r2SCAN gives Ba6SeS4 (C2/m) a formation energy of -2.16 eV/atom.

HSE06 gives a neutral missing Ti atom in HfWTi2O8 (Cmmm) (24-atom supercell, elemental reference states) (remark: doubtful: it includes the strain energy of another functional's geometry) a defect formation energy of 3.68 eV.

r²SCAN-L gives Fe6GaGe (Fm-3m) a magnetization M of 1.72 μB per atom.

HSE06 gives a (010)-oriented Co2V2O7 surface (C2/m) (12.7 Å thick) (remark: doubtful) an E_vac − E_CBM of 4.13 eV.

PBEsol gives a neutral missing P atom (next to 2 Al and 2 In) in ordered In0.4Al0.6P (I-4m2) (simulation box of 30 atoms) a theoretical maximum bandgap in the neighbourhood of the Fermi energy of 0.799 eV and a theoretical energy gap between occupied and unoccupied states of 0.000 eV.

PET-OMat-S (machine-learned potential) predicts that Ir4Ni4Pd (I4/mmm) has a cell volume per atom of 13.1 Å3/atom.

HISS predicts that a 2D sheet of ordered HfS1.2Se0.8 (C2/m) (thickness of 2 layers) has a theoretical direct gap E_g,dir of 2.132 eV.

PET-MAD-S 1.6 (machine-learned potential) gives BeZn4S5 (R3m) a K_0 of 78 GPa.